First-principles data

With RPBE on rescaled r²SCAN geometries, we obtain for cleavage through a sheet of P on Mo sites in the (100) plane of Mo (Im-3m) (2.52 P per nm² or 1 per 4 primitive cells of the plane, neutral cell, cut between atomic planes 1.58 Å apart) (remark: not checked against measurements; may be of another magnetic state) a relaxed work of separation W_sep (both surfaces combined) of 5.14 J/m².

Calculations on the etch step (*O)3Si(OSi(CH3)3) + HF(g) + HF(g) → (*O)2SiF(OSi(CH3)3) + *OH + HF(g) (HF breaking the Si-O back bond, with a second HF as the proton's relay) on a-SiO2 with 2.1 OSiMe3/nm² and 2.1 OH/nm² (Si site, reactant r(Si-O) = 1.60, 1.60, 1.66, 1.66 Å, rupture of the 1.66 Å bond, A_cell = 1.45 nm²) with HSE06-D3(BJ)//r²SCAN+rVV10 with a CCSD(T) cluster correction (remark: not checked against measurements; a better way to the gas may need less; one patch of a glass that a learned potential made; one site of one small amorphous model; the reference surface relaxed to a lower form) yield a desorption energy of the gas-phase product of 0.49 eV.

Calculations on the band of the C-H stretch of CH3 bonded to N (mixed with the antisymmetric C-H stretch of CH3 bonded to N; the higher in wavenumber of 2 such; one mode per cell) at the reacting site after the step HfCp(NMe2)3 → Hf(C5H5)(NMe2)2* + NMe2* on bare Si(100), with buckled dimers (p(2×2)) (1.2 nm² cell) with DFT-PBEsol (remark: not checked against measurements; the product may have lower forms) yield an IR band intensity per simulation cell (electric field along the surface normal) of 12 km/mol.

With DFT-HSE06, we obtain for a Li dopant on a Ga site (LiGa) in GaP (gallium monophosphide) (charge -1, spin 1/2, about C3v symmetry, nucleus: Ga with 4 P at 2.31 to 2.38 Å, 4.6 Å from the atom with the most spin, mean of 6 alike) (remark: the isotropic part lacks core polarization) a ⁶⁹Ga isotropic hyperfine coupling of -7.72 MHz and an axial hyperfine coupling constant b of ⁶⁹Ga (with A∥ = a + 2b) of -0.19 MHz.

Calculations on the recoil ejection of Si from the surface of bare β-Si3N4(10-10) (kick along the outward normal to the Si atom, which has 4 Si-N bonds to the surface and lies 0.55 Å below the highest atom, 1.32 nm² cell at 0 K) with r²SCAN molecular dynamics (remark: not checked against measurements) yield an estimated outward kinetic energy of the ejected Si atom after a recoil of 15.5 eV of 0.87 eV and an estimated outward kinetic energy of the ejected Si atom after a recoil of 19.14 eV of 4.58 eV.

With DFT-HSE06, we obtain for interstitial C in β-Ga2O3 (C2/m) (charge +1, spin 1/2, about C1 symmetry, nucleus: Ga with 6 O at 1.92 to 2.14 Å, 4.58 Å from the atom with the most spin) (remark: this charge is never the stable one; the isotropic part lacks core polarization) a ⁶⁹Ga A-tensor eigenvalue of least magnitude of 48.6 MHz, an intermediate-magnitude principal value of the ⁶⁹Ga hyperfine tensor of 48.7 MHz and a ⁶⁹Ga A-tensor eigenvalue of largest magnitude of 54.0 MHz.

Calculations on an O atom (bonded to 4 Zn; 3.50 Å from the defect) at an O vacancy with one H 2.4 Å away (charge -1; as H on metal; the missing O was bonded to 2 In and 2 Zn; the metals nearest to the vacant site are In at 1.8 Å, Zn at 2.2 Å, In at 2.4 Å, Zn at 2.4 Å and Zn at 3.5 Å) in amorphous In-Zn oxide (In:Zn = 1:2) with HSE06 on r²SCAN geometries (remark: such values missed their lab check; a learned potential made the glass; it may ionize in a larger cell; metals trap two of the electrons, and in HSE06 such forms are almost never as stable as charge +1) yield a ¹⁷O NMR quadrupolar coupling parameter C_Q of 4.00 MHz.

With r²SCAN ΔSCF on r²SCAN+rVV10 geometries, we obtain for a C atom (bonded to O and Mo; one of 6 alike) of intact adsorbed Mo(CO)6 on fluorinated monoclinic HfO2(001) with 7.6 × 10¹⁴ bridging F atoms/cm² (adsorption density 0.95 nm⁻²) (remark: its lab check passed, but had no case like this; one of several forms of this termination; the surface is metastable, as it has a lower form) a binding energy E_b of the carbon 1s level with respect to the vacuum level of the surface without adsorbates (calibrated to one measured line) of 293.58 eV.

Calculations on the elementary step AlCl3* + * → AlCl2* + Cl* on Co(0001) with r²SCAN+rVV10//rev-vdW-DF2 (remark: the same calculation in rev-vdW-DF2 missed its lab check; it probably has a faster way to split; an earlier saddle may be higher; a reactant or product has no intact minimum) yield a transition-state energy relative to the gas-phase reactant of -2.01 eV.

With harmonic transition-state theory on r²SCAN+rVV10//rev-vdW-DF2, we obtain for the reaction Ru(acac)3* → Ru(CH3C(O)CHC(CH2)O)(acac)2* + H* on Ru(10-15) precovered with 10.6 B per nm² (1.69 nm² cell, acac: acetylacetonate) (remark: the same calculation in rev-vdW-DF2 missed its lab check on clean surfaces' barriers; the surface itself rearranges; the search may have missed a lower arrangement of the layer; may be too fast, as any rise to the separated fragments isn't counted) a log10 γ at 300 °C, γ = reaction probability per gas-surface collision of 0.0.

With PBEsol ΔSCF on r²SCAN+rVV10 geometries, we obtain for a surface Ir atom (bonded to 9 Ir, and to Mg of the adsorbate; level with the adsorbate-free surface's top heavy atom; one of 3 alike) beside reacted MgCp2 (split into C5H5Mg (on Ir) and C5H5 (on Ir)) on bare Ir(111) slab (adsorption density 0.98 nm⁻²) (remark: its lab check passed, but had no case like this; other products may be lower) an Ir 4f7/2 binding energy (referenced to the Fermi level, calibrated to one measured line) of 60.32 eV and an Ir 4f7/2 CLS relative to the substrate component of -0.49 eV.

Calculations on an O atom (bonded to 2 In, 1 Ga and 1 Zn at 1.91 to 2.24 Å) in amorphous multicomponent oxide with In, Ga and Zn cations in a mole ratio of 1:4:1 (sample 7, generated by quenching, no defect introduced) with r²SCAN with semicore states (remark: such values missed their lab check; a learned potential made the glass) yield a ¹⁷O NMR quadrupolar coupling parameter C_Q of -2.33 MHz.